Computed values

Formula, Space group, System, Theory, Remark, Result
diamond cubic Si, Fd-3m, "Ge_{Si}–Zn_{Si} center, charge 0, spin 1, about Cs symmetry, nucleus: Si with 4 Si at 2.36 to 2.37 Å, 7.73 Å from the atom with the most spin, mean of 2 alike", HSE06, the ground state is unsure, net spin within the atom's Voronoi cell 0.033 electrons; atomic s spin population ρ_s (PAW sphere) 0.002 electrons; site-projected net spin of p character (PAW sphere) 0.014 electrons; d contribution to the site's PAW-sphere spin magnetisation 0.001 electrons
beta-Si3N4, P6_3/m, "Mn_{Si}, charge 0, spin 3/2, about Cs symmetry, nucleus: Si with 4 N at 1.73 to 1.75 Å, 3.1 Å from the atom with the most spin, mean of 2 alike", r²SCAN on HSE06 geometries, -, net spin within the atom's Voronoi cell 0.010 electrons
3C-SiC, -, "O_{C}–V_{Si} center, 3C polytype, charge 0, spin 1, about C3v symmetry, nucleus: Si with 4 C at 1.83 to 1.91 Å, 1.83 Å from the atom with the most spin, mean of 3 alike", DD-PBE0 on HSE06 geometries, -, net spin within the atom's Voronoi cell 0.004 electrons
alpha-quartz SiO2, P3_221, "Pt_{i}, charge +1, spin 1/2, about C2 symmetry, nucleus: Si with 4 O at 1.59 to 1.67 Å, 2.78 Å from the atom with the most spin, mean of 2 alike", r²SCAN on HSE06 geometries, -, net spin within the atom's Voronoi cell -0.001 electrons
monoclinic HfO2, -, "In_{Hf}–V_{O} center, charge +2, spin 1/2, on the O site with 3 Hf at a mean 2.08 Å, about C1 symmetry, nucleus: Hf with 7 O at 2.03 to 2.23 Å, 2.19 Å from the atom with the most spin", PBEsol on HSE06 geometries, -, net spin within the atom's Voronoi cell -0.008 electrons
hexagonal La2O3, -, "C_{La}, charge +3, spin 1, about C1 symmetry, nucleus: La with 7 O at 2.35 to 2.77 Å, 2.77 Å from the atom with the most spin", HSE06, "a lower, rearranged state exists; not fully relaxed", net spin within the atom's Voronoi cell -0.008 electrons; site-projected net spin of p character (PAW sphere) -0.001 electrons; d contribution to the site's PAW-sphere spin magnetisation -0.004 electrons; atomic f spin population ρ_f (PAW sphere) -0.001 electrons
wurtzite AlN, P6_3mc, "H_{i}–N_{i} center, charge -1, spin 1/2, about Cs symmetry, nucleus: Al with 4 N at 1.76 to 1.92 Å, 1.76 Å from the atom with the most spin", DD-PBE0 on HSE06 geometries, this charge is never the stable one, net spin within the atom's Voronoi cell 0.000 electrons
rutile SnO2, P42/mnm, "Ga on Sn's site, charge 0, spin 1/2, about C2v symmetry, nucleus: Sn with 6 O at 2.05 to 2.09 Å, 3.72 Å from the atom with the most spin, mean of 2 alike", HSE06, -, net spin within the atom's Voronoi cell 0.000 electrons
ordered Hf0.5Zr0.5O2, Pc, "La_{Zr}, polar orthorhombic phase, Hf and Zr in alternate (001) planes, charge +2, spin 3/2, about C1 symmetry, nucleus: La with 8 O at 2.29 to 2.91 Å, part of the defect, 4.7 Å from the atom with the most spin", HSE06, "a lower, rearranged state exists; the ground state is unsure; the defect's images may have set the spin's place", net spin within the atom's Voronoi cell 0.041 electrons; atomic s spin population ρ_s (PAW sphere) 0.005 electrons; site-projected net spin of p character (PAW sphere) 0.027 electrons; d contribution to the site's PAW-sphere spin magnetisation 0.006 electrons; atomic f spin population ρ_f (PAW sphere) 0.006 electrons
beta-Ga2O3, C2/m, "Cu on Ga's site, charge 0, spin 1, on the Ga site with 6 O at a mean 2.00 Å, about Cs symmetry, nucleus: O with 3 Ga at 1.87 to 2.08 Å and 1 Cu at 1.98 Å, 1.98 Å from the atom with the most spin", r²SCAN on HSE06 geometries, -, net spin within the atom's Voronoi cell 0.153 electrons
zinc blende Si0.5Ge0.5, -, "V_{Ge}, an ordered alloy, charge -3, spin 1/2, about C2v symmetry, nucleus: Si with 3 Ge at 2.44 to 2.46 Å, 3.1 Å from the atom with the most spin, mean of 2 alike", DD-PBE0 on HSE06 geometries, "a lower, rearranged state exists; the state is in doubt", net spin within the atom's Voronoi cell 0.013 electrons
monoclinic ZrO2, P2_1/c, "V_{O}–V_{O} center, charge +1, spin 1/2, on the O site with 4 Zr at a mean 2.21 Å and the O site with 3 Zr at a mean 2.09 Å, about C1 symmetry, nucleus: Zr with 6 O at 2.05 to 2.18 Å, 4.14 Å from the atom with the most spin", HSE06, -, net spin within the atom's Voronoi cell 0.178 electrons; atomic s spin population ρ_s (PAW sphere) 0.013 electrons; site-projected net spin of p character (PAW sphere) 0.005 electrons; d contribution to the site's PAW-sphere spin magnetisation 0.053 electrons; atomic f spin population ρ_f (PAW sphere) 0.001 electrons
Ge-I, -, "V_{Ge}–V_{Ge} center, at the measured lattice, charge -2, spin 1, about C2h symmetry, nucleus: Ge with 4 Ge at 2.45 to 2.52 Å, 2.52 Å from the atom with the most spin, mean of 4 alike", HSE06, the ground state is unsure; probably depends on the cell's size, net spin within the atom's Voronoi cell 0.042 electrons; atomic s spin population ρ_s (PAW sphere) 0.004 electrons; site-projected net spin of p character (PAW sphere) 0.017 electrons; d contribution to the site's PAW-sphere spin magnetisation 0.001 electrons
zinc blende InP, -, "V_{P}, charge 0, spin 1/2, about D2d symmetry, nucleus: P with 4 In at 2.56 to 2.65 Å, 2.65 Å from the atom with the most spin, mean of 4 alike", DD-PBE0 on HSE06 geometries, this charge is never the stable one; a mean over unlike nuclei or directions, net spin within the atom's Voronoi cell -0.003 electrons
bixbyite In2O3, Ia-3, "F_{O}–V_{In} center, charge -1, spin 1/2, on the In site with 6 O at a mean 2.19 Å, about C1 symmetry, nucleus: In with 6 O at 2.05 to 2.28 Å, 2.28 Å from the atom with the most spin", PBEsol on HSE06 geometries, this charge is never the stable one, net spin within the atom's Voronoi cell -0.005 electrons
anatase (TiO2), -, "Cu_{Ti}, charge +2, spin 5/2, about Cs symmetry, nucleus: Ti with 6 O at 1.83 to 2.32 Å, 3.33 Å from the atom with the most spin", r²SCAN on HSE06 geometries, "a lower, rearranged state exists", net spin within the atom's Voronoi cell -0.040 electrons